Calculated properties

HfO₂/GaAs(110) interface, Ga atom (bonded to 4 As at 2.44 to 2.46 Å; 7.1 Å into the GaAs from the interface) in a stack | HSE06 ΔSCF (remark: atoms' shifts narrowly missed their lab check; one small model of the interface) | ΔBE(Ga 2p) vs. the GaAs interior mean: 0.01 eV
polar o-ZrO₂ with 3.12% of the cations replaced by Sr and 1.56% of the O sites left vacant as compensation, all stresses relaxed to zero, one SQS model Zr₃₁SrO₆₃, homogeneous (not domain-wall) switching with polar and spacer layers swapped | HSE06 on r²SCAN+rVV10 geometries | calculated band gap Eg (at the transition state): 5.27 eV
CuSe2 (Pa-3), r2SCAN structure | r²SCAN+SOC + Boltzmann transport with a constant relaxation time (remark: the same calculation in r2SCAN missed its lab check on Hall coefficients for a constant mean free path) | low-field ordinary Hall constant at 295 K (positive if hole-like): 3.43 ×10⁻¹⁰ m³/C
silicon, carbon–zinc defect pair (C(Si)–Zn(Si)), charge -1, Cs but nearly C3v symmetry, local vibrational mode: the 2nd highest of 3 | HSE06 at r²SCAN's lattice | vibrational wavenumber in the harmonic approximation using a cell with 64 sites and a single k point: 672 cm^-1
NbN (P-6m2), H trapped at a vacancy of Nb | PBEsol on rescaled r²SCAN geometries (remark: not checked against measurements) | log₁₀ cv for 50% H trapping at 100 °C (cv in vacancies per host atom): -11.6 | log₁₀ cv for 50% H trapping at 400 °C (cv in vacancies per host atom): -6.8 | log₁₀ cv for 50% H trapping at 800 °C (cv in vacancies per host atom): -4.5
untwisted double-layer MoSe₂ with staggered AbA BcB stacking order, bottom-up stacking notation, uppercase anions, clamped-ion calculation with symmetric dual-gate doping and 300 K carriers, vacuum potentials extrapolated to the plane halfway between the outermost atoms and taken as top minus bottom | rev-vdW-DF2 (remark: the same calculation in r2SCAN+rVV10 missed its lab check) | electrostatic potential step Δφ at a 2D electron density of 3×10¹³ cm⁻²: -26.6 mV
amorphous Al₂O₃ with 7.2 OH/nm², reaction [C2H3O2]* + WF6 → F* + [C2H3O2]WF5* at a full inhibitor layer of acetic acid (bound by AcOH + OH* → C2H3O2* + H2O; 5.4 per nm²), less one molecule per cell,, 1.11 nm² surface unit cell | r²SCAN+rVV10 (remark: not checked against measurements; one patch of a glass that a learned potential made; the reference layer relaxed to a lower form; the slab has a lower form) | apparent barrier (transition state vs. separated reactants): 0.08 eV | activation barrier from the adsorbed state: 0.63 eV | reaction energy from the separated reactants to the adsorbed products: -0.11 eV
α-quartz silica (P3₂21), nitrogen interstitial defect, most favourable atomic arrangement for each defect charge | DD-r²SCAN (remark: not checked against measurements) | Ω_rel at q = 0: 11.9 Å³
a-C:H (36 at.% H, C₉₆H₅₄), one CO molecule | r²SCAN+rVV10 (remark: not checked against measurements; the glass is a bond-switching model; for the intact gas, which may also react with the glass) | solution energy at the most stable site (relative to the free gas, negative if bound, median of 5 cells): -0.33 eV | ZPE-corrected solution energy at the most stable site (relative to the free gas, negative if bound, median of 5 cells): -0.31 eV
Ru(0001) (clean surface), reaction RuCpEt(CO)2 → C9H9O2Ru* + H* (by C-H scission; RuCpEt(CO)2 = dicarbonyl(cyclopentadienyl)(ethyl)ruthenium) at a full inhibitor layer of (dimethylamino)trimethylsilane (bound by SiMe3(NMe2) → SiC5H14N* + ½ H2; 1.9 per nm²), 1.57 nm² surface unit cell | r²SCAN+rVV10 (remark: an unconfirmed saddle; the inhibitors move aside, over an unknown barrier) | partial charge of the reacting Ru atom at the transition state from Bader analysis: 0.07 e | partial charge of the reacting C atom at the transition state from Bader analysis: -0.21 e | partial charge of the reacting H atom at the transition state from Bader analysis: 0.01 e
GaAs (F-43m), recoiling As atom, bonded to 4 Ga, 144-atom cell at 0 K, kicked about 3° off [110], 33° from pointing at a bonded neighbour, on a line that passes 0.2 Å from the As atom 4.0 Å ahead, one trajectory after a recoil of 27.1 eV | r2SCAN (remark: not checked against measurements) | maximum potential energy along the trajectory relative to the perfect crystal: 20.17 eV
freestanding (101)-oriented ZrO₂ thin film 6 cation layers thick, cut from the ferroelectric orthorhombic Pca2_1 phase, polar axis [001], no adsorbates | one-shot HSE06 on r²SCAN+rVV10 orbitals and geometries (remark: not checked against measurements; it may have no barrier to the lower form; only metastable; the k-mesh can miss a band edge) | ionization energy I at the face with positive polarization charge: 5.76 eV | ionization energy of the negative polar surface: 7.24 eV | EA of the positively polarized surface: 1.54 eV | P− surface electron affinity: 3.03 eV | calculated band gap Eg (counting any surface states): 4.22 eV
structural model 2 of SiO₂ on (001)-oriented Si, Si atom (bonded to 3 Si at 2.28 to 2.35 Å; 0.0 Å from the defect's centre; 1.2 Å into the Si from the interface) at a Si dangling bond (backed by three Si, a centre of the Pb family) (charge -1; 1.2 Å into the Si from the interface) in a stack | HSE06 ΔSCF (remark: atoms' shifts narrowly missed their lab check; one small model of the interface; the frozen core made Si's shifts 12% too large in test molecules) | binding-energy shift of the Si 2p photoemission line from its mean position in the defect-free Si interior: -1.53 eV
interstitial F at the coincidence interface of C54 TiSi2(001) with Ta-terminated WC-type TaN(0001), most stable interstitial site, one solute atom per 1.38 nm², matched at 7:19 surface cells, rotated by 4.2°, TaN strained by -1.2% and -1.8%, with a the shortest axis and c the longest | r2SCAN (remark: not checked against measurements; an idealized interface, with no sites tried inside the TaN; the host has moments that may be an artifact) | segregation energy relative to an interstitial site in bulk TiSi₂ (negative = favourable): -1.98 eV
YAG (YAG) (Ia3̄d), oxygen-site arsenic | HSE06 | distance between As and its nearest neighbor Al in the 0 charge state: 2.21 Å | off-center displacement of As (charge state 0): 0.44 Å | distance between As and its nearest neighbor Al in the -1 charge state: 2.17 Å | off-center displacement of As (charge state -1): 0.42 Å
wurtzite beryllium oxide (P6₃mc), beryllium-site hafnium, q = +2, defect density 1×10²⁰ cm⁻³, without phonon-carrier scattering | HSE06 (partly with r²SCAN force constants) + T-matrix and Boltzmann transport (remark: the same calculation in r2SCAN missed its lab check on dopants that give free carriers; rough, as a distortion around the defect is nearly unstable) | mean rate of pure mass-difference scattering of phonons by defects at 3 THz: 150 ns⁻¹ | mean rate of pure mass-difference scattering of phonons by defects at 4 THz: 710 ns⁻¹ | mean rate of pure mass-difference scattering of phonons by defects at 6 THz: 80 ns⁻¹ | mean rate of pure mass-difference scattering of phonons by defects at 8 THz: 48 ns⁻¹ | mean rate of pure mass-difference scattering of phonons by defects at 12 THz: 47 ns⁻¹ | mean rate of pure mass-difference scattering of phonons by defects at 16 THz: 66 ns⁻¹
LuNi4B (P6/mmm) | r2SCAN (remark: not checked against measurements) | combined area of the spin-up and spin-down Fermi surfaces: 20.6 Å⁻² | average carrier speed at the Fermi level: 4.41 ×10⁵ m/s | N(EF): 0.372 states/(eV atom)
amorphous InGaZnO₄, In atom (with a share of the trapped electrons; neighbours O at 2.10, 2.13, 2.15 and 2.20 Å; nearest metal Ga at 2.97 Å; 3.29 Å from the defect) at interstitial H (charge -1; as a hydroxyl; nearest metals Zn at 2.4 Å, Ga at 2.4 Å, Zn at 2.7 Å, In at 3.1 Å and In at 3.3 Å) | r²SCAN ΔSCF (remark: not checked against measurements; a learned potential made the glass; metals trap two of the electrons, and in HSE06 such forms are almost never as stable as charge +1; includes a lasting rearrangement of the glass; without the cell's charged background, about 0.2 eV higher per unit of positive charge) | In 3d XPS binding energy shift vs. the mean over In atoms in the defect-free film: -0.28 eV
single Au atom on unsupported pristine trigonal-prismatic (1H) monolayer MoS₂ at 6% equibiaxial tensile strain | r²SCAN+rVV10 (remark: not checked against measurements) | permeation barrier across the sheet, referenced to the landing site: 1.58 eV
a-In-Zn-O (cation ratio In:Zn = 1:2), H atom (of a hydroxyl; nearest O at 0.986 and 1.85 Å; its O has Zn at 1.98 Å (which has 4 O), Zn at 2.10 Å (5 O), Zn at 2.14 Å (5 O)) at interstitial H (charge -1; as a hydroxyl; nearest metals Zn at 2.3 Å, Zn at 2.6 Å, Zn at 2.6 Å, Zn at 2.6 Å and Zn at 2.7 Å) | r2SCAN (remark: such values missed their lab check, which had only other elements; a learned potential made the glass; it may ionize in a larger cell; metals trap two of the electrons, and in HSE06 such forms are almost never as stable as charge +1) | ²H quadrupolar coupling constant (C_Q): 0.233 MHz | quadrupole asymmetry parameter η: 0.03
Au_6/ZnO(101̄0) (wurtzite, bare surface), best structure from the search, no reaction with the substrate | HSE06+D3(BJ)//r²SCAN+rVV10 (remark: the same calculation in r2SCAN+rVV10 missed its lab check; a larger cell may hold a lower, longer shape) | binding energy per atom relative to isolated adatoms (positive = bound): 1.15 eV | energy released per atom on forming the adsorbed cluster from free gas-phase atoms (positive if exothermic): 2.56 eV | E_frag (4 + 2 atoms, fragments adsorbed): 0.88 eV
pseudomorphic Cu overlayer on Al(100) | rev-vdW-DF2 (remark: the same calculation in r2SCAN+rVV10 missed its lab check on wetting) | ΔE per atom for adding monolayer 1 from unstrained bulk metal (< 0 for wetting): 0.09 eV | energy cost per atom of growing monolayer 2 from strain-free bulk metal: 0.13 eV | energy cost per atom of growing monolayer 3 from strain-free bulk metal: 0.03 eV | γ(1 ML/substrate) − γ(bare substrate), with μ_metal = E_bulk: 0.17 J/m^2 | average energy per atom to desorb the whole first monolayer as free atoms: 3.51 eV | burial energy per atom of the first monolayer, below the substrate's top layer: -0.35 eV
perovskite-type CaTiO₃ in which lanthanum replaces 4 of the calcium atoms and aluminum replaces 4 of the titanium atoms in 8 formula units, single SQS, zero stress, space group P1, pseudocubic axes with a ≤ b ≤ c | PBEsol on r²SCAN+rVV10 geometries (remark: not checked against measurements) | mean Z*aa(Ca): 2.59 e | site-averaged b-axis Born effective charge of calcium: 2.68 e | average Born effective charge of Ca along the c axis: 2.65 e | mean Z*aa(La): 4.16 e | site-averaged b-axis Born effective charge of lanthanum: 4.24 e | average Born effective charge of La along the c axis: 4.27 e
Rh(C₂H₄)(CO)₂_ads on rhodium (111) | r²SCAN+rVV10//rev-vdW-DF2 (remark: the same calculation in rev-vdW-DF2 missed its lab check; the slab's lower magnetic state isn't used) | energy of formation from Rh(s), CH₄(g), H₂O(g) and H₂(g): 3.73 eV
Σ19 (116)[1-10] symmetric tilt grain boundary in CsCl-type RhAl | r2SCAN (remark: not checked against measurements) | EGB: 1.341 J/m^2 | excess volume per unit interface area: 0.39 Å
Y-doped, O-deficient tetragonal HfO₂ (P42/nmc) with Y on 12.5% of cation sites and compensating vacancies on 3.12% of O sites, fully relaxed, single Hf₂₈Y₄O₆₂ SQS | r²SCAN+rVV10 (remark: the tetragonal cell is distorted, and is tetragonal only on average) | average QTAIM atomic charge of Y: 2.27 e | average QTAIM atomic charge of Hf: 2.73 e | average QTAIM atomic charge of O: -1.38 e
aqueous reaction of H₂SO₄ with Si(OH)₃–NH₂ (a molecular model of silicon nitride) to cleave the Si–N linkage, 3 additional explicit water molecules, 1 M preassociated etchant, associative pathway | PBE0-D3(BJ)/SMD//B3LYP-D4 (remark: this method missed its lab check; in ωB97M-V/SMD it lies below a neighboring minimum, so is no barrier from that side) | Gibbs free energy of the first transition state (Si-O bond formation and H transfer) relative to the separated reactants at 25 °C: -19.3 kJ/mol
Si₀.₅Ge₀.₅(100)(2×1) with two H per dimer (one on each atom), etch step (*Ge)(*Si)Si(OH)2 + H2O(g) → (*Si)Si(OH)3 + *GeH (H2O breaking the Si-Ge back bond; once the site has reacted with 1 H2O), at the Si that starts bonded to O at 1.64, O at 1.65, Si at 2.36 and Ge at 2.40 Å, whose 2.40 Å bond breaks, 1.22 nm² cell | rev-vdW-DF2//r²SCAN+rVV10 (remark: not checked against measurements; one random arrangement of the alloy) | reactant adsorption energy (negative if bound): -0.47 eV | product energy minus the sum of the isolated reactant energies: -0.52 eV
P21/c monoclinic HfO₂ doped with Zr on 50% of cation sites, dopants filling adjacent cation planes in turn, planes normal to b of the polar phase, Hf₁₆Zr₁₆O₆₄ supercell, zero stress | r²SCAN+rVV10 | average QTAIM atomic charge of Zr: 2.68 e | average QTAIM atomic charge of Hf: 2.72 e | average QTAIM atomic charge of O: -1.35 e
niobium (Im3̄m), dissolved Ti | r2SCAN (remark: this method missed its lab check on differences between solutes) | equilibrium vacancy-mechanism diffusion activation energy Q, measured from its lowest-energy site: 3.23 eV
In-Ga-Zn oxide (amorphous, 3:1:2 metal atomic ratio), 36 In atoms, no defects, quench #3 | r2SCAN (remark: not checked against measurements; a learned potential made the glass) | standard deviation of per-atom In 1s binding-energy shifts in the initial-state approximation: 0.24 eV | lowest In 1s binding energy relative to the mean over In atoms (initial state): -0.56 eV | max. initial-state In 1s BE shift (vs. the mean of these In atoms): 0.43 eV
tetragonal P42/nmc phase of Hf₀.₅Zr₀.₅O₂ with La on 6.25% of the cation sublattice, 1.56% of O sites vacant for charge compensation and a further 1.56% vacant without compensation, fully relaxed, single Hf₁₅Zr₁₅La₂O₆₂ SQS | PBEsol (remark: the same calculation in r2SCAN+rVV10 missed its lab check; the tetragonal cell is distorted, and is tetragonal only on average; the cell is held, and may deform if free; linear only in small fields; functionals disagree widely; the atoms moved further after the cell was relaxed, which leaves some stress) | mean static dielectric constant at fixed strain: 42.8 | smallest eigenvalue of the static εr tensor at zero strain change: 24.2 | middle eigenvalue of the static dielectric tensor at fixed strain: 46.3 | largest eigenvalue of the static dielectric tensor at fixed strain: 58.0